DFT results

DFT (PBE) gives CdMg3O4 in Amm2, orthorhombic a highest zone-centre vibration of the computed cell of 577.3 cm⁻¹.
DFT (PBEsol) predicts that LaYAl2O6 in R32 has a highest zone-centre vibration of the computed cell of 754.7 cm⁻¹.
DFT (PBE) predicts that BaSrHfTiO6 in Pmmm has a highest zone-centre vibration of the computed cell of 756.0 cm⁻¹.
AM05 gives zinc-blende germanium carbide a highest zone-centre vibration of the computed cell of 750.0 cm⁻¹.